1. Sr4Pd4SbAs3 (space group Imm2): PBEsol highest phonon frequency at q = 0 for the cell used in the calculation 258.7 cm-1, mixing energy relative to SrPdSb and SrPdAs in the P63/mmc structure 7.343 meV per atom
2. SbP3O4F4 (space group P1, no. 1), in the AsP3O4F4 lattice: r²SCAN+D3(BJ) mean distance to the closest neighbouring atom 1.654 Å, average of the 3 shortest interatomic distances from the Sb site 1.972 Å
3. RbKBr2F2 (space group Cmcm), +1.5% biaxial strain in the (100) plane: PBEsol static k value 10.5
4. Ba4LiZn (space group P4/mmm, no. 123): PET-OMat-S (machine-learned potential) atomic volume 46.3 Å³ per atom
5. ordered Hf3Te0.5Se1.5 (space group Amm2, no. 38), +1.5% (001) biaxial strain, out-of-plane dimension fixed: MVS electronic DOS in a window of about ±0.2 eV centered on the Fermi energy 0.304 states/eV per atom
6. Ta8AlGaGe2 (space group P422, no. 89), +1.2% equibiaxial strain in (001): PET-OMAD-S (machine-learned potential) total energy per atom referenced to zero strain 4.553 meV per atom, mean biaxial stress (tension positive) 3.627 GPa
7. Al6P5As (space group C222, no. 21), +1.6% strain applied along the [010] axis: r²SCAN wavenumber of the lowest-lying optical phonon at the Brillouin zone centre (negative if imaginary) 121.9 cm-1, orientation-averaged phonon thermal conductivity at 300 K 50.31 W m⁻¹ K⁻¹, orientation-averaged phonon thermal conductivity at 300 K for isotopically pure material 50.31 W m⁻¹ K⁻¹
8. Rb3KS2 (space group P-4m2): PET-MAD-S 1.6 (machine-learned potential) (remark: without LO-TO splitting) highest optical phonon frequency at Γ 188 cm-1
9. Fe2Pd3Au (space group P4/mmm): HSEsol (remark: without LO-TO splitting) highest optical phonon frequency at Γ 254 cm-1
10. HfPtS2 (space group R-3m): PBEsol (remark: without LO-TO splitting) highest optical phonon frequency at Γ 459 cm-1
11. HgPbS (space group Pmn21): HLE16 m_e* 0.46 m_e
12. Nb2B (space group R-3m), on the lattice of Zr2B: PET-OMAD-S (machine-learned potential) wavenumber of the lowest-lying optical phonon at the Brillouin zone centre (negative if imaginary) -66.83 cm-1
13. Al3GaN2As2 (space group Amm2): HSE06 calculated VBM–CBM gap 0.00 eV
14. tungsten(IV) sulfide (space group R-3m, no. 166): rVV10 calculated VBM–CBM gap 0.00 eV; vs experimental value: WS2 (P63/mmc): band gap 1.4 eV (indirect, bulk)
15. KInS3 (space group Cmc21): PBEsol (remark: without LO-TO splitting) highest optical phonon frequency at Γ 437 cm-1
16. MgCd2STe2 (space group C2): r²SCAN (remark: doubtful) directionally averaged hole effective mass (harmonic mean) 0.428 m_e, G_VRH 17.59 GPa, VRH Young's modulus 47.27 GPa, Hill-averaged Poisson ratio 0.344, polycrystalline longitudinal elastic wave velocity v_l 3.721 km/s
17. Ru2Rh4In5Ga (space group I4mm, no. 107): r²SCAN wavenumber of the lowest-lying optical phonon at the Brillouin zone centre (negative if imaginary) 74.36 cm-1
18. Pb5Sn2S5Se2 (space group R3m, no. 160): MACE-MPA-0 (machine-learned potential) atomic volume 27.4 Å³ per atom
19. SrAcGaO4 (space group I4mm, no. 107): r²SCAN+D4 average electronic part of the relative permittivity 4.087, polarization-averaged long-wavelength refractive index 2.022, birefringence n_∥ − n_⊥ relative to the optic axis 0.010
20. NbVPt8 (space group Cmmm, no. 65): LDA (remark: doubtful: it includes the strain energy of another functional's geometry) ΔH_f -0.32 eV atom⁻¹
21. RbCdBiI6 (space group P312), at 3 GPa: PBEsol wavenumber of the lowest-lying optical phonon at the Brillouin zone centre (negative if imaginary) -26.49 cm-1, average electronic part of the relative permittivity 5.441, polarization-averaged long-wavelength refractive index 2.333, birefringence n_∥ − n_⊥ relative to the optic axis -0.118
22. ordered W0.5Mo0.5Se2 (space group R3m, no. 160): r²SCAN+rVV10 ΔH_f -0.68 eV atom⁻¹
23. AgGePSe (space group R3m, no. 160): PBEsol atomic volume 22.6 Å³ per atom
24. SrPbS2O8 (space group P-3m1, no. 164), in the SrCaS2O8 lattice: RS-DDH calculated VBM–CBM gap 7.27 eV